| Crystal | Symmetry | System | Functional | WGP ER (λ = 365 nm) [dB] | Wire-grid polarizer transmittance at 365 nm [%] |
|---|---|---|---|---|---|
| Y8ZrN6 | R-3 | - | Meep, on r2SCAN | 7.6 | 69 |
| RhMgP | #194 | - | Meep, on r2SCAN+rVV10 | 20.1 | 64 |
| WTa3S8 | #44 | - | Meep, on r2SCAN+rVV10 | 21.1 | 70 |
| Fe7Ni5 | Cmmm | - | Meep, on r2SCAN | 29.1 | 68 |
| Mn2Ba2As2O | #194 | - | Meep, on r2SCAN+rVV10 with the gap of HSE06 | 24.6 | 67 |
| γ-WFe2O6 | - | - | Meep, on r2SCAN+U with the gap of HSE06 | 4.2 | 90 |
| ErMgTl | P-62m | gap: HSE06, wavelength: 365, period: 40, width: 12, height: 150 | Meep, on r2SCAN | 30.7 | 81 |
| TiY8N6 | #148 | gap: HSE06, wavelength: 365, period: 100, width: 30, height: 150 | Meep, on PBEsol | 11.9 | 71 |
| V3Bi2Sr3O14 | #2 | - | Meep, on r2SCAN | 1.1 | 94 |
| AuBaSb | #194 | gap: HSE06, wavelength: 365, period: 100, width: 30, height: 150 | Meep, on PBEsol | 23.8 | 66 |
| orthorhombic CoMnSi | #62 | - | Meep, on r2SCAN | 26.5 | 65 |
| Mn2Ba2Sb2O | #194 | - | Meep, on r2SCAN+rVV10 with the gap of HSE06 | 23.4 | 67 |
| Hf2In4C5 | R-3m | - | Meep, on r2SCAN | 23.0 | 68 |
| Ti2HfN | #65 | - | Meep, on r2SCAN | 23.5 | 65 |
| HgAc2O2 | #139 | - | Meep, on r2SCAN | 2.6 | 85 |
| SrSi2 | #191 | - | Meep, on r2SCAN | 23.1 | 66 |